Task: estimate the LDA result for Mo₂RhNi (space group #47) (remark: doubtful: it includes the strain energy of another functional's geometry).
Answer: formation energy -0.10 eV/atom

Q: What does r2SCAN give for a neutral Nb vacancy in NbIrNi4 (space group F-43m) (24-atom cell)?
A: The density of states within about 0.4 eV of the Fermi level is 1.112 states/eV per atom, the spin polarisation near the Fermi level is -40.22 %, the net spin moment of the cell is 8.11 μB and the largest spin moment on one atom is 0.527 μB.

Q: What does PBEsol give for Fe2Ge8As3P5 (space group P1)?
A: The electron effective mass is 0.30 m_e.

Task: estimate the HISS+SOC result for a (010)-oriented AuSnInSe₃ surface (space group #63) (film 13.9 angstroms in thickness) (remark: doubtful: it includes the strain energy of another functional's geometry).
Answer: surface energy 0.15 J/m2

Q: What does HSE06 give for the point defect Pd(Ni) in Ni₃ZnSi₂ (space group #191) (1 out of 18)?
A: The density of states within about 0.4 eV of the Fermi level is 0.317 states/eV per atom.

Task: estimate the HSE06+D3(BJ) result for Mo substituting for Nb in PdNb2S6 (space group C2/m) (1 in 6) (remark: doubtful: it includes the strain energy of another functional's geometry).
Answer: substitution energy 1.89 eV

Q: What does r2SCAN+rVV10 give for a (010)-oriented TiIrGe surface (space group #62) (film 3.9 angstroms in thickness)?
A: The work function is 4.60 eV.

Q: What does rVV10 give for MnFeS₂ (space group #115) (remark: doubtful)?
A: The mean Fermi velocity is 0.999 10⁵ m/s, the spin polarisation near the Fermi level is 49.71 %, the shear modulus (Hill average) is 20.44 GPa, the Young's modulus (Hill average) is 50.68 GPa, the elastic constant C11 is 81.99 GPa and the elastic constant C12 is 29.14 GPa.

Task: estimate the HSE06 result for a (100)-oriented BaMgPt₂Al surface (space group #119) (film 4.3 angstroms in thickness) (remark: doubtful).
Answer: density of states within about 0.2 eV of the Fermi level 0.456 states/eV per atom

Q: What does PBEsol give for the point defect Hg(Al) (site 3 of 3) in RuAl₆ (space group #63) (1 out of 24)?
A: The substitution energy is 0.68 eV.

Task: estimate the r2SCAN result for Fe₄Co₃PtNi₂ (space group #99).
Answer: volume 11.8 Å³/atom

Q: What does WC give for the (100) surface of RhPt8Pd2 (space group C2/m) (13.6 Å film) (remark: doubtful: it includes the strain energy of another functional's geometry)?
A: The surface energy is 2.26 J/m2.

Task: estimate the BEEF-vdW result for the point defect Cu(Pt) (next to 4 Co and 8 Fe) in Fe₄CoPt₃ (space group #12) (1 out of 12).
Answer: substitution energy 0.80 eV

Q: What does vdW-DF-C09 give for the (101) surface of K2MnCl4Br2 (space group I4/mmm) (5.7 Å film)?
A: The magnetic moment is 0.33 μB/atom.

Task: estimate the r2SCAN+rVV10 result for a (100)-oriented ordered In₀.₈Al₀.₂Sb surface (space group #119) (film 9.1 angstroms in thickness).
Answer: surface energy 0.57 J/m2

Task: estimate the HSE06 result for the point defect S(Se) (next to 2 Sn and 1 V) in a sheet of VSnSe₄ (4.17% S doping) (remark: doubtful: this k-mesh is coarse for a metal).
Answer: work function 6.10 eV

Q: What does r2SCAN+SOC give for a (11-20)-oriented Sc₂BiS surface (space group #166) (film 7.6 angstroms in thickness)?
A: The calculated band gap is 0.00 eV.

Q: What does SevenNet-l3i5 (machine-learned potential) give for Ca4YIn5 (space group P4/mmm) (remark: without LO-TO splitting)?
A: The highest zone-center phonon is 144 cm-1.

Task: estimate the PBEsol result for the point defect Ge(As) in In₃AsSSe₂ (space group #31) (1 out of 4).
Answer: substitution energy 1.00 eV

Q: What does SOGGA11 give for the neutral point defect Hᵢ in ordered Ba₀.₅Sr₀.₅SeO₃ (space group #148) (30-atom host supercell) (remark: doubtful)?
A: The calculated widest gap near the Fermi level is 2.469 eV.

Task: estimate the BLYP result for the point defect Ti(Sn) in a sheet of HfZrSnS₆ (1 out of 4).
Answer: electron affinity 5.55 eV

Task: estimate the LDA+U result for the point defect Cd(Mn) in quadruple perovskite YMn₃Al₄O₁₂ (1 out of 6) (remark: not the ground state; doubtful).
Answer: net spin moment of the cell 19 μB

Task: estimate the BEEF-vdW result for BaY3Ru (space group Pmma).
Answer: density of states within about 0.2 eV of the Fermi level 0.936 states/eV per atom

Task: estimate the HSE06 result for a (11-20)-oriented BaMoF₆ surface (space group #148) (film 15.9 angstroms in thickness).
Answer: largest spin moment on one atom 1.279 μB

Task: estimate the AM05 result for a (11-20)-oriented MgTi₂C surface (space group #194) (film 7.7 angstroms in thickness).
Answer: density of states within about 0.2 eV of the Fermi level 0.952 states/eV per atom

Q: What does HSE06 give for La2Pt4PdGa3 (space group C222)?
A: The density of states within about 0.4 eV of the Fermi level is 0.371 states/eV per atom.

Q: What does HSE06 give for a thin film exposing the (010) face of In₅Ge (thickness t ≈ 8 Å) (remark: doubtful)?
A: The work function is 3.92 eV.

Q: What does PBEsol give for LaIrAl (space group #62)?
A: The lowest optical phonon at the zone centre (negative if imaginary) is 60.07 cm⁻¹.

Task: estimate the HSE06 result for SrMgAl4 (space group P-3m1) (remark: doubtful).
Answer: density of states within about 0.4 eV of the Fermi level 0.426 states/eV per atom

Q: What does HSE06 give for LiFeCl₄ (space group #82)?
A: The magnetic moment is 0.83 μB/atom.

Task: estimate the BLYP result for a (101)-oriented Rb₂PdI₆ surface (space group #87) (film 19.0 angstroms in thickness).
Answer: electron affinity 4.89 eV

Task: estimate the PBEsol result for ordered Mo₀.₅W₀.₅GeSi (space group #38).
Answer: density of states within about 0.4 eV of the Fermi level 0.190 states/eV per atom and energy of mixing from WGeSi and MoGeSi in the Fmm2 structure -1.749 meV/atom